Formula; Symmetry; Case; Method; Remark; Result
Hg4SSeTe2; P3m1; +2.4% [0001] uniaxial strain; DFT-PBE; -; "elastic strain energy 2.979 meV atom⁻¹; longitudinal stress in uniaxial tension (+) or compression (−) 1.238 GPa"
BAs; P6_3/mmc; +4.5% [11-20] uniaxial strain; r²SCAN+rVV10; -; "elastic strain energy 35.47 meV atom⁻¹; longitudinal stress in uniaxial tension (+) or compression (−) 13.36 GPa"
wurtzite ZnS; P6_3mc; -2% [11-20] uniaxial strain; DFT-PBEsol; -; "elastic strain energy 2.427 meV atom⁻¹; longitudinal stress in uniaxial tension (+) or compression (−) -1.930 GPa"
HfZrSiGeO8; I-4m2; +3% uniaxial deformation along [110], cell otherwise fixed; PET-OMat-S (machine-learned potential); -; "elastic strain energy 8.008 meV atom⁻¹; longitudinal stress in uniaxial tension (+) or compression (−) 7.182 GPa"
Ag3Cu2NiSn2; Pmm2; ε_biax = -1.5% in the (010) plane, all other strains zero; PET-OMat-S (machine-learned potential); -; "elastic strain energy 5.130 meV atom⁻¹; mean biaxial stress (tension positive) -3.410 GPa"
Mg2SnSiN4; I-4; +0.75% [100] uniaxial strain; DFT (LDA); -; "elastic strain energy 0.271 meV atom⁻¹; longitudinal stress in uniaxial tension (+) or compression (−) 1.048 GPa"
ordered Si2.5Ge0.5N4; Pm; (001) in-plane biaxial strain of -1.5%; DFT-r2SCAN; doubtful; elastic strain energy 7.562 meV atom⁻¹
AgInCl4; C2/m; (100) in-plane biaxial strain of +0.75%; PBE+D3(BJ); -; "elastic strain energy 0.387 meV atom⁻¹; mean biaxial stress (tension positive) 0.430 GPa"
PbGa2O4; Cc; (001) in-plane biaxial strain of -0.75%; PET-OMat-S (machine-learned potential); -; "elastic strain energy 0.714 meV atom⁻¹; mean biaxial stress (tension positive) -0.969 GPa"
ordered Si0.5Ge0.5; P3m1; shear strain of +2.25% between the [1-100] and [0001] directions; GFN1-xTB (tight binding); -; "elastic strain energy 1.192 meV atom⁻¹; shearing stress 0.727 GPa"
Cd2Zn8S8TeSe; Pm; -1.5% [100] uniaxial strain; PET-OMat-S (machine-learned potential); -; "elastic strain energy 1.117 meV atom⁻¹; longitudinal stress in uniaxial tension (+) or compression (−) -1.046 GPa"
Pd5NiGe3; Amm2; +1.2% uniaxial strain along [010]; MACE-MPA-0 (machine-learned potential); -; "elastic strain energy 0.692 meV atom⁻¹; longitudinal stress in uniaxial tension (+) or compression (−) 1.210 GPa"